DFT results

We ran HSE06-D3(BJ)//r²SCAN+rVV10 on the etch reaction SnF4(s) + CH3SH(g) → SnF3(SCH3)(g) + HF(g) of solid SnF₄ [I4/mmm] (remark: only r2SCAN+rVV10 has a lab check's verdict) and found that its overall reaction energy, normalized per atom removed is 1.29 eV.

When a perovskite cell of 8 SrTiO₃ units with co-substitution of 1 Sr by Ca and 1 Ti by Hf (stress-free P1 structure, one SQS configuration, axes of the pseudocubic cell with a ≤ b ≤ c) is calculated with PBEsol on r²SCAN+rVV10 geometries (remark: not checked against measurements), the mean Born effective charge Z*_aa of Sr is 2.53 e, the mean Born effective charge Z*_bb of Sr is 2.54 e, the ⟨Z*_cc⟩ of Sr is 2.55 e, the mean Born effective charge Z*_aa of Ca is 2.55 e, the mean Born effective charge Z*_bb of Ca is 2.66 e and the ⟨Z*_cc⟩ of Ca is 2.38 e.

When Er replacing Te in alpha-tellurium(IV) oxide (chemical potentials referenced to the elemental phases) is calculated with HSE06 (remark: the guest's 4f shell is frozen; not checked against measurements), the defect formation energy with E_F halfway between the VBM and CBM is -6.81 eV, the favored charge state for the Fermi level at the gap center is -1 e, the formation energy (charge +3, Fermi level at VBM) is -7.76 eV, the formation energy (charge +2, Fermi level at VBM) is -7.54 eV, the formation energy (charge +1, Fermi level at VBM) is -6.61 eV and the formation energy (charge -1, Fermi level at VBM) is -4.72 eV.

We ran rev-vdW-DF2//r²SCAN+rVV10 on the etch step (*Ge)2(*GeH)Si(OH) + HF(g) + HF(g) → (*Ge)2SiF(OH) + *GeH2 + HF(g) (HF breaking the Si-Ge dimer bond, with a second HF as the proton's relay) on Si0.5Ge0.5(100), with OH on each dimer's Si and H on its Ge, on alternate sides of the row (at the Si that starts bonded to O at 1.66, Ge at 2.39, Ge at 2.39 and Ge at 2.46 Å, whose 2.46 Å bond breaks, 1.22 nm² cell) (remark: r2SCAN+rVV10 missed its lab check on barriers; a higher saddle may lie on the way; one random arrangement of the alloy) and found that its energy barrier from the adsorbed reactants to the transition state is 1.46 eV, its relative TS energy (separated reactants = 0) is 0.12 eV and its transition-state energy relative to the adsorbed products is 1.79 eV.

We ran PBEsol ΔSCF on r²SCAN+rVV10 geometries on a C atom (in C12H35HfN4; bonded to 3 H and C; one of 4 alike) of reacted Hf(NEtMe)4 (turned into C12H35HfN4 (with H3 from the slab, on O)) on TiN(111) with a mixed O/OH termination (O:OH = 2:1) filling all sites of the next N layer (surface coverage 0.62 nm⁻²) (remark: not checked against measurements; an idealized termination; other products may be lower; the hole is probably overscreened in this small cell) and found that its core-level C 1s binding-energy shift (relative to C bonded to 3 H and C in gaseous Hf(NEtMe)4, after adding the adsorbate-free surface's work function) is -0.27 eV.

When the elementary step NH₂* + * → NH* + H* on Ir(100) is calculated with RPBE//rev-vdW-DF2 (remark: not checked against measurements), the reaction energy with each species adsorbed separately is 0.30 eV.

When an H atom at an interstitial site inside a suspended 1T-PtS₂ monolayer is calculated with HSE06 (remark: the same atoms are lower as another defect; such sites, shapes and spins missed their lab check), the net spin magnetic moment (q = -1) is 0.0 μB, the d_NN(H–S), q = -1 is 1.37 Å and the H Bader charge, charge state -1 is 0.12 e.

When InN (P63mc) at a doping level of 2.0×10²¹ cm⁻³ (6.25% substitution of N by Te) (periodic neutral impurities, r2SCAN lattice of the undoped host, spin-orbit coupling neglected) is calculated with TASK on r²SCAN geometries (remark: the same calculation in HSE06 missed its lab check), the c-axis optical effective mass of the undoped host at the same electron density in the rigid-band approximation is 0.498 mₑ and the basal-plane (⊥ c) electron conductivity mass of the pristine host under equivalent rigid-band n-type doping is 0.539 mₑ.

We ran r²SCAN on r²SCAN+rVV10 geometries on a surface W atom (bonded to 10 W, and to C of the adsorbate; level with the adsorbate-free surface's top heavy atom; one of 2 alike) beside intact adsorbed benzaldehyde on clean (110) surface of tungsten (surface coverage 0.88 nm⁻²) and found that its ground-state q_Bader(W) is 0.11 e and its net Bader charge of the core-ionized tungsten atom, core-hole charge included is -0.47 e.

We ran transition-state theory on r²SCAN+rVV10 on the reaction Ga-N-H* + AlMe3 → Ga-N-AlMe2* + CH4 (next cycle's ligand exchange; following N-H* + GaMe3 → N-GaMe2* + CH4 and then N-GaMe2* + NH3 → N-GaMe(NH2)* + CH4 and then N-GaMe(NH2)* + NH3 → N-Ga(NH2)2* + CH4; the grafted Ga is bonded to one N and one NH2 of the surface) on NH₂/NH-terminated β-Si₃N₄(0001) (6.0 and 6.0 nm⁻², respectively) (simulation cell of area 1.50 nm²) (remark: this method missed its lab check on barriers) and found that its log10 reaction rate (s⁻¹ per free site, from the gas, 1 Torr, 400 °C) is 3.0, its lg(k/s⁻¹) for passage over the barrier from the adsorbed state at 100 °C is -5.0, its lg(k/s⁻¹) for passage over the barrier from the adsorbed state at 200 °C is -1.0, its lg(k/s⁻¹) for passage over the barrier from the adsorbed state at 300 °C is 1.6 and its lg(k/s⁻¹) for passage over the barrier from the adsorbed state at 400 °C is 3.4.

We ran ωB97M-V//ωB97X-D3(BJ) on dissociative electron attachment to gas-phase MoCl₅(py) yielding MoCl₅⁻ and pyridine (py: pyridine) (remark: not checked against measurements; far from the other functionals) and found that its thermochemical threshold at 0 K is -3.29 eV.

We ran TASK on N_O defect near the interface between amorphous Al₂O₃ and the amorphous In₃GaZn₂O₈ beneath it (distance from interface 1 into the amorphous In₃GaZn₂O₈: 2.4 Å) (remark: one site in one model; shallow levels aren't counted; includes a wider rearrangement of the stack; a more oxidized form may be more stable; its depth differs with its charge) and found that its thermodynamically stable charge state with E_F at the valence band maximum of amorphous In₃GaZn₂O₈ is 5 e and its equilibrium defect charge in the n-type limit, E_F = E_C of amorphous In₃GaZn₂O₈ is -1 e.

We ran r²SCAN on Be replacing Al in α-aluminium oxide (spin state with total moment 2 μB for defect charge +1 and 1 μB for defect charge 0) and found that its mass-weighted displacement ΔQ between charge states +1 and 0 is 1.23 amu^½ Å and its maximum displacement of any atom between the q = +1 and q = 0 geometries is 0.11 Å.

When the aqueous cleavage of the Si-N bond of Si(NHSiH3)(NH2)2-NHSiH3 (a cluster model of silicon nitride) by OH⁻ with N(CH3)4⁺ (3 further explicit waters, etchant at 1 mol/L, its parts already together, associative path) is calculated with ωB97M-V/SMD//B3LYP-D4 (remark: this method missed its lab check; ωB97M-V's Si-N barriers are far below those from measured etch rates), the largest free energy barrier at 25 °C measured from the reactants or any preceding minimum is 54.1 kJ/mol and the per-bond log10 TST rate (rate in s⁻¹) for 1 M preassociated etchant at T = 25 °C is 3.3.

When gallium vacancy near the heterointerface of pseudomorphic Al₀.₅Ga₀.₅N grown on GaN(0001) (GaN side of interface 2, the N-face (000-1) of GaN facing Al₀.₅Ga₀.₅N, 1.6 Å in, 4 N neighbours) is calculated with r²SCAN (remark: one site in one model; a metastable level in HSE06; a broken-symmetry spin state; the same calculation in HSE06 missed its lab check), the defect transition level (+1/0) above E_V of GaN is 0.03 eV.

When the reaction O-In(acac)2* + H2O → O-In(OH)(acac)* + Hacac (co-reactant's ligand exchange; following O-H* + In(acac)3 → O-In(acac)2* + Hacac; the grafted In is bonded to two O of the surface) on OH-terminated amorphous InGaZnO₄ (6.9 OH/nm²) (surface supercell of 1.16 nm²) is calculated with ωB97M-V//r²SCAN+rVV10 (remark: not checked against measurements; one patch of a glass that a learned potential made), the ΔE_rxn from the separated reactants to the separated products, at the most favourable site found is 0.59 eV.